DFT results

Calculations on TiNbAlC in No. 164 (biaxial ε∥ = +0.75%, (0001) plane) with GGA-PBE yield a lattice constant a of 3.115 Å, a lattice constant c of 13.81 Å, a density of 5.145 g/cm³, a mean distance to the nearest neighbour of 2.338 Å, a shortest distance from Nb to its first shell of neighbours of 2.182 Å and a longest distance from Nb to its first shell of neighbours of 2.182 Å.

With r²SCAN, we obtain for Li7Pb2 in Cmmm (-0.75% uniaxial strain along [100]) a lattice constant a of 9.961 Å, a lattice constant b of 13.98 Å, a lattice constant c of 4.768 Å, a density of 4.632 g/cm³, a mean distance to the nearest neighbour of 2.778 Å and a shortest distance from Li to its first shell of neighbours of 2.716 Å. Experiment gives unstrained Li7Pb2 (hexagonal, P321) a density of 4.59 g/cm³ (X-ray density, X-ray diffraction).

With r²SCAN, we obtain for SnSi5Ge6 in P3m1 a lattice constant a of 3.967 Å, a lattice constant c of 19.74 Å, a density of 4.290 g/cm³ and a mean distance to the nearest neighbour of 2.423 Å.

Calculations on HfTi₂SiO₈ in No. 6 with r²SCAN yield a lattice constant a of 4.545 Å, a lattice constant b of 2.963 Å, a lattice constant c of 9.148 Å, a density of 5.801 g/cm³, a mean distance to the nearest neighbour of 1.890 Å and a β of the conventional cell of 90.90 °.

Calculations on W2SeTe3 in P3m1 with PBE+D3(BJ) yield a lattice constant a of 3.443 Å, a lattice constant c of 13.50 Å, a density of 9.938 g/cm³, a mean distance to the nearest neighbour of 2.664 Å, a shortest distance from W to its first shell of neighbours of 2.558 Å and a longest distance from W to its first shell of neighbours of 2.723 Å.

With GGA-PBEsol, we obtain for Hf₃Nb₅N₈ in No. 25 a lattice constant a of 3.016 Å, a lattice constant b of 10.94 Å, a lattice constant c of 5.231 Å, a density of 10.70 g/cm³ and a mean distance to the nearest neighbour of 2.199 Å.

Calculations on fcc nickel (biaxial ε∥ = +0.8%, (111) plane) with GGA-PBE yield a lattice constant a of 3.530 Å, a density of 8.865 g/cm³, a mean distance to the nearest neighbour of 2.485 Å, a shortest distance from Ni to its first shell of neighbours of 2.485 Å, a longest distance from Ni to its first shell of neighbours of 2.506 Å and a strain normal to the (111) plane of -0.468 %. Measurements on unstrained Ni (Fm-3m) find a = 3.52 Å and a density of 8.8 g/cm³.

Calculations on InGaSeTe in No. 160 (biaxial ε∥ = -1.2%, (0001) plane) with PBE+D3(BJ) yield a lattice constant a of 4.011 Å, a lattice constant c of 25.06 Å, a density of 5.580 g/cm³, a mean distance to the nearest neighbour of 2.639 Å, a shortest distance from Ga to its first shell of neighbours of 2.617 Å and a longest distance from Ga to its first shell of neighbours of 2.662 Å.

Calculations on In₂AlN₃ in No. 36 (biaxial ε∥ = +1.5%, (100) plane) with GGA-PBEsol yield a lattice constant a of 3.324 Å, a lattice constant b of 17.90 Å, a lattice constant c of 5.575 Å, a density of 5.980 g/cm³, a mean distance to the nearest neighbour of 1.992 Å and a shortest distance from In to its first shell of neighbours of 2.141 Å.

With GGA-PBE, we obtain for Cu₂ScAlO₄ in No. 164 a lattice constant a of 3.063 Å, a lattice constant c of 11.47 Å, a density of 4.687 g/cm³ and a mean distance to the nearest neighbour of 1.900 Å.

With GGA-PBEsol, we obtain for TiAu₂ in No. 139 (biaxial ε∥ = +1.6%, (001) plane) a lattice constant a of 3.468 Å, a lattice constant c of 8.356 Å, a density of 14.60 g/cm³, a mean distance to the nearest neighbour of 2.779 Å and a strain normal to the (001) plane of -1.193 %. Experiment gives unstrained TiAu2 (C11b, I4/mmm) a = 3.419, c = 8.514 Å.

With GGA-PBE, we obtain for Ti₄TaGa₄Al in No. 12 (+1% [001] uniaxial strain) a lattice constant a of 8.980 Å, a lattice constant b of 3.967 Å, a lattice constant c of 9.035 Å, a density of 6.998 g/cm³, a mean distance to the nearest neighbour of 2.804 Å and a shortest distance from Ti to its first shell of neighbours of 2.800 Å.

Calculations on NbCr₂RuCN in No. 6 (biaxial ε∥ = +1%, (001) plane) with GGA-PBE yield a lattice constant a of 6.178 Å, a lattice constant b of 3.114 Å, a lattice constant c of 7.057 Å, a density of 7.927 g/cm³, a mean distance to the nearest neighbour of 1.961 Å and a shortest distance from Cr to its first shell of neighbours of 1.818 Å.

With GGA-PBEsol, we obtain for hcp Co in P63/mmc (at 10 GPa) a lattice constant a of 2.427 Å, a lattice constant c of 3.919 Å, a density of 9.793 g/cm³, a mean distance to the nearest neighbour of 2.409 Å, a shortest distance from Co to its first shell of neighbours of 2.409 Å and a longest distance from Co to its first shell of neighbours of 2.427 Å. Measurements on Co (P63/mmc) at ambient pressure find a = 2.51, c = 4.09 Å. Measurements on Co (α, hcp, P63/mmc) at ambient pressure find a density of 8.9 g/cm³ (293 K).

With r²SCAN, we obtain for LaNiGa2 in Cmmm (at 3 GPa) a lattice constant a of 4.186 Å, a lattice constant b of 17.43 Å, a lattice constant c of 4.188 Å, a density of 7.326 g/cm³, a mean distance to the nearest neighbour of 2.607 Å and a shortest distance from La to its first shell of neighbours of 3.191 Å.

Calculations on Nb3V3Sn2 in R32 (-0.8% biaxial strain in the (0001) plane) with LDA yield a lattice constant a of 7.169 Å, a lattice constant c of 8.663 Å, a density of 8.642 g/cm³, a mean distance to the nearest neighbour of 2.591 Å, a shortest distance from Nb to its first shell of neighbours of 2.525 Å and a longest distance from Nb to its first shell of neighbours of 3.149 Å.